- HfZrSe4, two-dimensional crystal, uniaxially strained in-plane by +1.2%, normal to a shortest lattice vector: GGA-PBEsol ionisation energy 5.51 eV
- La2TiGaO6 (space group P4/mmm), on the lattice of La2TiScO6: GGA-PBE magnetic moment per atom 0.06 μB/atom
- SrCaTi2O6 (space group P4/mmm, No. 123): GGA-PBEsol average volume per atom 11.6 Å³ per atom
- VWCN (space group Pmm2): GGA-PBEsol mean density of states in a window of roughly ±0.2 eV centred on E_F 0.136 states/eV per atom
- FePtNi6 (space group Fm-3m, No. 225), ε_[111] = -4.5%, uniaxial: MACE-MPA-0 (machine-learned potential) E_strained − E_unstrained 26.28 meV/atom, uniaxial tensile stress (negative in compression) -15.96 GPa
- Sn2CSe6 (space group C222, No. 21): GGA-PBEsol average volume per atom 32.8 Å³ per atom
- Y3AlO6 (space group Cm), +2.4% biaxial strain in the (001) plane: GGA-PBE (remark: doubtful) hole effective mass (harmonic mean over directions) 3.346 m₀
- Ga2AlAs3 (space group P63mc, No. 186): RPBE+D3 CBM effective mass 0.05 m₀